First-principles data

vapor-phase conversion of Ru(CH<sub>2</sub>CHCHCH<sub>2</sub>)(CO)<sub>2</sub> into RuH(CH<sub>2</sub>CHCHCH<sub>2</sub>)(SiH<sub>3</sub>)(CO)<sub>2</sub> via SiH<sub>4</sub> oxidative addition | PW6B95-D3(BJ)//ωB97X-D3(BJ) (remark: the same calculation in ωB97M-V missed its lab check on transition metals' reaction enthalpies; the bond is only partly broken in the product) | heat of reaction ΔH at 298 K: -99.3 kJ/mol
an adlayer of CN on Si-terminated tetragonal MoSi2(112), 1.24 nm² cell | rev-vdW-DF2 (remark: not checked against measurements; the surface itself rearranges) | E<sub>f</sub>/adsorbate (mean) at 8.1 per nm², gas references CH<sub>4</sub>, NH<sub>3</sub> and H<sub>2</sub>: 2.72 eV | E<sub>f</sub>/adsorbate (mean) at 9.7 per nm², gas references CH<sub>4</sub>, NH<sub>3</sub> and H<sub>2</sub>: 2.77 eV
amorphous InGaZnO<sub>4</sub> generated with a cooling rate of 270 K/ps, O atom (bonded to 3 In at 2.07 to 2.14 Å), quenched, defect-free, sample ID 2 | HSE06 on r2SCAN geometries (remark: such values missed their lab check; a learned potential made the glass) | nuclear quadrupole coupling constant C_Q of ¹⁷O: 5.64 MHz
the reaction C2H5* → C2H4* + H* on Sc/Si-terminated ScSi(010) (axes c < a < b) | RPBE//rev-vdW-DF2 (remark: not checked against measurements) | ΔE of reaction with adsorbates at infinite separation: 0.42 eV
rupture of the Si–N linkage of Si(NH<sub>2</sub>)<sub>3</sub>-N(SiH<sub>3</sub>)<sub>2</sub>, a molecular model of silicon nitride, by HF together with H<sub>3</sub>PO<sub>4</sub> in aqueous medium, 3 additional explicit water molecules, 1 M preassociated etchant, associative pathway | PBE0-D3(BJ)/SMD//B3LYP-D4 (remark: this method missed its lab check) | free energy of the pre-reaction complex with respect to the isolated reactants at 25 °C: -13.2 kJ/mol | G(TS1) − G(separated reactants) for Si–F formation at 25 °C: 3.3 kJ/mol | Gibbs free energy of the first intermediate (adduct) relative to the separated reactants at 25 °C: -56.9 kJ/mol | G<sub>rel</sub> of intermediate 2 (adduct, 25 °C, reference: reactants at infinite separation): -73.9 kJ/mol | ΔG‡(TS3) relative to separated reactants (Si–O formation + 2 H transfers, 25 °C): -30.1 kJ/mol | relative Gibbs energy of intermediate 3 (adduct, 25 °C, separated reactants = 0): -129.8 kJ/mol
NbOI<sub>2</sub>-type NbOBr<sub>2</sub> monolayer, +1% in-plane biaxial strain, relaxed starting from a polar phase | r²SCAN (remark: not checked against measurements) | 2D stress along the metal-oxygen chain axis (positive if tensile): 1.01 N/m | 2D stress along the halogen-bridged axis (positive if tensile): 0.75 N/m
gas-phase reaction Al(dmap)I2 → Al(CH3N(CH2)CH3)I2 + CH3CHO, dmap: 1-dimethylamino-2-propoxide | transition-state theory on r2SCAN-D4//PBE0-D3(BJ) with Lindemann falloff (remark: the same calculation in ωB97M-V missed its lab check on main-group rates; the saddle lies below the separated products) | log10(k/s⁻¹) at 300 °C and 100 Pa N<sub>2</sub>: -8.3
otherwise H-covered Ge(001)-2×1, reaction SiH2* → Si* + H2(g) (elimination from an adsorbed fragment; the group's H leaves with one of its own H atoms) bridging the two atoms of one dimer (Ge and Ge), 2.56 nm² cell | HSE06-D3(BJ)//r2SCAN+rVV10 with a CCSD(T) cluster correction (remark: not checked against measurements) | reaction energy ΔE<sub>r</sub> to the isolated products: 1.37 eV | reaction energy with products still adsorbed: 1.33 eV | energy required to desorb the gaseous product: 0.04 eV
Si, V<sub>Si</sub>–Se<sub>Si</sub> pair, spin state with total moment 1 μB for defect charge +1 and 2 μB for defect charge 0 | HISS (remark: the spin is unsure; the carrier changes its orbital on the way; from an extrapolated curve; such barriers missed their lab check, and real ones can be far lower) | classical electron-capture energy barrier from the crossing of the configuration-coordinate curves, initial charge +1: 0.24 eV | ΔE<sub>b</sub> for hole capture, q = 0 (classical, from potential energy curves along the configuration coordinate): 0.27 eV
N in place of O at the head-to-tail 90° domain wall on (011) in polar orthorhombic (Pca21) HfO2, a twin that exchanges b and c, by the operation (a,c,b), charge -1, defect at (0.25, 0.75, 0.25) of the non-polar parent's cell, O site 3-fold in one domain and 4-fold in the other, one defect per 74 Å² of wall, wall moving with oxygen staying in its cation tetrahedron | HSE06 on r2SCAN+rVV10 geometries (remark: not checked against measurements) | barrier to domain-wall motion in the defect-free reference, same wall area: 0.060 eV
surface reaction MoO(NH<sub>3</sub>)(OH)(ads) → MoO(NH<sub>2</sub>)(OH)(ads) + H(ads) on the Mo/N-terminated (001) plane of β-Mo<sub>2</sub>N | rev-vdW-DF2 (remark: this method missed its lab check; the barrier may be too low, as DFT didn't follow the whole path) | forward activation barrier from the adsorbed reactant: 1.11 eV
Ir [Fm-3m], N atoms randomly occupying interstitial sites, concentration of 2.9 per 100 host sites | r2SCAN on PBEsol geometries | DOS at E<sub>F</sub>: 0.86 states/(eV atom)
gaseous LaCl(SH), name: chloro(sulfanyl)lanthanum | ωB97M-V//ωB97X-D3(BJ) (remark: not checked against measurements) | AEA: 1.30 eV
Ag [Fm-3m], F<sub>Ag</sub> center | GGA-PBEsol (remark: not checked against measurements) | site energy of F relative to its most favourable site, E<sub>f</sub> − E<sub>f</sub>,min: 0.00 eV
amorphous In-Ga oxide (In:Ga = 1:2), O atom (of those within 4 Å) whose 1s level changes most at interstitial H (charge -1) | HSE06 ΔSCF on r2SCAN geometries (remark: not checked against measurements; a learned potential made the glass; without the cell's charged background, about 0.2 eV higher per unit of positive charge; some sites include a lasting rearrangement of the glass; most sites probably have a lower form) | mean shift in O 1s core-electron binding energy (ΔCEBE) across 8 sites, measured from the oxygen average in the defect-free film: -0.44 eV | lowest O 1s core-level shift among 8 sites, relative to the mean O 1s binding energy of the defect-free film: -1.35 eV | highest O 1s core-level shift among 8 sites, relative to the mean O 1s binding energy of the defect-free film: 0.50 eV
amorphous TiO<sub>2</sub> with 4.1 OH/nm², reaction O-H* + RuCpEt(CO)2 → O-Ru(C5H5)(CO)2* + C2H6 (RuCpEt(CO)2 = dicarbonyl(cyclopentadienyl)(ethyl)ruthenium), 1.46 nm² surface unit cell, gas-phase pressure of 10 Pa | transition-state theory on optB88-vdW//r2SCAN+rVV10 (remark: not checked against measurements; one patch of a glass that a learned potential made) | E<sub>a</sub>,des of the gaseous product at 250 °C (Arrhenius): 0.28 eV | log10(k<sub>des</sub>/s⁻¹) of the gaseous product at 250 °C: 11.7
Heusler MgNi<sub>2</sub>Sn | RPBE + Boltzmann transport with electron-phonon scattering (remark: the same calculation in r2SCAN missed its lab check) | phonon-limited electrical resistivity at 295 K: 9.72 micro-ohm cm | EMFP at 295 K (ρλ product / phonon-limited resistivity): 8.75 nm
Si<sub>44</sub>N<sub>62</sub>H<sub>26</sub> supercell representing amorphous SiN:H with 20 at% H, reaction Si-H + H2 → Si-H + H2 of one molecule with one Si-H bond, one representative scissile bond of 1.47 Å, first coordination shells: 1 H and 3 N around the attacked Si, 1 Si around the leaving H | transition-state theory on r2SCAN+rVV10 (remark: not checked against measurements; the glass is a bond-switching model; other bonds change too; no tunnelling or back reaction) | log10 of the attempt frequency in s⁻¹ at 25 °C, including the zero-point energy factor: 11.6 | log10(k/s⁻¹) at 400 °C, with the molecule already next to the bond: -8.5 | log₁₀ k<sub>eff</sub> (effective rate per bond in s⁻¹, equilibrium with 1 bar gas, 400 °C): -13.7 | log10 of the attempt frequency in s⁻¹ at 400 °C, including the zero-point energy factor: 11.4 | log10(k/s⁻¹) at 900 °C, with the molecule already next to the bond: -0.2 | log₁₀ k<sub>eff</sub> (effective rate per bond in s⁻¹, equilibrium with 1 bar gas, 900 °C): -5.1
AlSb [F-43m], Y on Al's site at the intrinsic stacking fault on (111), charge 0 | r2SCAN (VASP) | Bader charge of Y at the site nearest the fault plane: 1.7 e | d<sub>min</sub>(Y–Sb) at the site closest to the fault plane: 2.946 angstrom | off-center displacement of Y at the site closest to the fault plane: 0.11 angstrom | Bader charge on Y in the bulk-like region far from the fault: 1.7 e | distance from Y to its nearest Sb neighbor in the bulk-like region far from the fault: 2.941 angstrom | off-center displacement of Y far from the fault: 0.02 angstrom
ZnO, V<sub>Zn</sub>–Li<sub>Zn</sub> pair, lowest formation energy configuration for each q | r²SCAN (remark: the pair may not be bound; not checked against measurements) | P<sub>min</sub> (q = -3, E<sub>F</sub> at VBM), lowest principal value of the elastic dipole tensor P<sub>ij</sub> (P > 0 for expansion): -2.4 eV | middle of the three eigenvalues of the elastic dipole P, charge state q = -3, Fermi level pinned at the VBM, P > 0 for expansion: -1.1 eV | largest principal elastic dipole component, q = -3, Fermi level referenced to and set at the VBM (positive sign for lattice dilation): -0.9 eV
clean (100)-oriented TiN surface, reaction RuCp2 → C10H9Ru* + H* (by C-H scission, with the H going to the surface's N; RuCp2 = bis(cyclopentadienyl)ruthenium) at a full inhibitor layer of 3-hexyne (bound by hexyne → C6H9* + ½ H2; 2.8 per nm²), 1.78 nm² surface unit cell, gas-phase pressure of 10 Pa | transition-state theory on r2SCAN+rVV10 (remark: not checked against measurements; a spectator ligand has slipped on or left its metal; an unconfirmed saddle; its electronic state is in doubt; the product can fall back, so it assumes a further step that takes 1 s; with estimated vibrations) | base-10 logarithm of the per-site net rate in s⁻¹ at 150 °C, assuming no competing reactions: -39.2 | base-10 logarithm of the per-site net rate in s⁻¹ at 250 °C, assuming no competing reactions: -34.0 | base-10 logarithm of the per-site net rate in s⁻¹ at 350 °C, assuming no competing reactions: -30.5
tBuCOOH adsorbed on dried amorphous SiO2, with strained, exposed Si and 1.4 free OH per nm², not dissociated, surface concentration 0.69E14 cm-2 | RPBE-D3//r2SCAN+rVV10 (remark: the same calculation in r2SCAN+rVV10 missed its lab check; one small patch, and a learned potential made the glass; the surface is metastable, as it has a lower form; at best metastable, as a reacted form is lower in r2SCAN+rVV10) | energy of adsorption, negative when adsorption is favorable: -1.41 eV
Ru<sub>4</sub>Si<sub>3</sub> [Pnma] | RPBE//rev-vdW-DF2 | enthalpy of formation at 298 K (harmonic approximation): -0.517 eV per atom
solid Ir(C5H7O3)3 (C5H7O3 has SMILES COC(=O)C=C(C)[O-]), molecular crystal, space group P-1, 2 formula units per primitive cell, hypothetical packing copied from the Al analogue | rev-vdW-DF2 | ρ<sub>calc</sub>: 1.973 g cm⁻³